HSE06 predicts that a substitutional Mg impurity at the In site (next to 3 P and 1 Sb) in In$_{3}$Al$_{3}$P$_{5}$Sb (space group Pm) (1 out of 6) has a calculated gap between filled and empty levels of 0.000 eV.
PBEsol predicts that the (100) surface of HfTi2Al2 (space group P4/mbm) (3.7 Å film) has a density of states within about 0.2 eV of the Fermi level of 1.277 states/eV per atom.
PBEsol gives a neutral Cu-on-Rh antisite (site 1 of 2) in Rh3Cu (space group I4/mmm) (32-atom cell) a density of states within about 0.4 eV of the Fermi level of 1.231 states/eV per atom.
HSE06 gives Pb7S6Se (space group R-3) a calculated widest gap near the Fermi level of 0.862 eV and a calculated gap between filled and empty levels of 0.862 eV.
r²SCAN gives a neutral missing Sc atom in YScInAl intermetallic (space group F$\bar{4}$3m) (supercell of 32 atoms) a mean outward shift of the defect site's first shell of neighbours of -0.042 Å and a largest shift of a host atom of 0.072 Å.
PBEsol+SOC predicts that Li3NdBi2 (space group P-3m1) has a magnetic moment of 0.54 μB per atom.
HSE06 predicts that Lu on a lattice site (14-fold site) in delta-chromium metal (3.12% Lu doping) has a density of states within about 0.4 eV of the Fermi level of 0.488 states/eV per atom.
r²SCAN+D3(BJ)-ATM predicts that CuGe$_{3}$As$_{4}$ (space group Pmn2$_{1}$) has a density of states within about 0.4 eV of the Fermi level of 0.346 states/eV per atom.